At the r2SCAN+rVV10 with HSE06 band edges level, F-43m BN(110) on I-42d CdGeAs2(101) shows a valence-band edge of BN above that of CdGeAs₂ of -2.52 eV and a conduction-band edge of BN above that of CdGeAs₂ of 2.82 eV.
At the r2SCAN+rVV10 level, the HoHg(100) (Pm3̄m)/BaCu₂O₂(001) (I4₁/amd) interface (remark: this method failed a lab check: work of separation) shows an ideal work of separation of 3.72 J/m2.
According to r2SCAN+rVV10, the Mo(110) (Im3̄m)/TiSi₂(010) (Cmcm) interface, fit 2 has an ideal work of separation of 4.94 J/m2, a shortest nearest-neighbor distance across the interface of 2.44 angstrom and a work function of Mo minus that of TiSi₂ of 0.447 eV.
According to HSE06 with spin–orbit coupling, the ZnₓCd₁₋ₓSe (x = 0.875)/ZnₓMg₁₋ₓSe (x = 0.75) heterojunction grown on Zn₀.₈₇₅Cd₀.₁₂₅Se(001) has a conduction-band edge of Zn₀.₇₅Mg₀.₂₅Se above that of Zn₀.₈₇₅Cd₀.₁₂₅Se of 0.178 eV, a valence-band edge of Zn₀.₈₇₅Cd₀.₁₂₅Se above that of Zn₀.₇₅Mg₀.₂₅Se of 0.222 eV, a calculated bandgap of Zn₀.₈₇₅Cd₀.₁₂₅Se of 2.14 eV and a calculated bandgap of Zn₀.₇₅Mg₀.₂₅Se of 2.54 eV.
At the r2SCAN+rVV10 with HSE06 band edges level, MgB₇(001) (Imma) grown on AlGaN₂(010) (Pmc2₁) [wurtzite (10-10)] shows a valence-band edge of MgB₇ above that of AlGaN₂ of 1.34 eV and a conduction-band edge of MgB₇ above that of AlGaN₂ of -0.898 eV.
At the r2SCAN+rVV10 level, P63/mmc PtSb(10-10) on Fm-3m Al(100) shows an ideal work of separation of 1.97 J/m2, a shortest nearest-neighbor distance across the interface of 2.44 angstrom and a work function of PtSb minus that of Al of 0.355 eV.
At the r2SCAN level, the (2 1 1) surface plane of khatyrkite (CuAl₂) shows an E_vac − EF of 4.19 eV.
At the r2SCAN+rVV10 level, Im-3m Na(110) on Fm-3m Co2MnGe(110) shows an ideal work of separation of 1.37 J/m2, a shortest nearest-neighbor distance across the interface of 2.86 angstrom and a work function of Na minus that of Co₂MnGe of -1.68 eV.
At the r2SCAN+rVV10 with HSE06 band edges level, Sb₂S₃(100) (Pnma) contacted by Co₂MnSi(110) (Fm3̄m) (remark: this method failed a lab check: a barrier's change between two metals on one substrate) shows a φBn of 0.524 eV and a φBp of 1.26 eV.
At the r2SCAN+rVV10 level, a Mg(0001) contact to 1L-MoSi₂N₄ shows an unrelaxed W_sep of 0.212 J/m2, an out-of-plane spacing between the 2D layer and the electrode of 3.84 angstrom, a contact work function of 3.89 eV and a vacuum level (VL) shift due to the added sheet of -0.243 eV.
According to r2SCAN+rVV10 with HSE06 band edges, Sr₂TiO₄(001) (I4/mmm) contacted by HfGe₂(010) (Cmcm) (remark: this method failed a lab check: a barrier's change between two metals on one substrate) has a φBn of -0.143 eV and a φBp of 3.68 eV.
At the r2SCAN+rVV10 level, the Ti₅Si₄(100) (P4₁2₁2)/YPO₄(100) (I4₁/amd) interface shows a shortest nearest-neighbor distance across the interface of 1.96 angstrom and an interface dipole of 0.242 eV.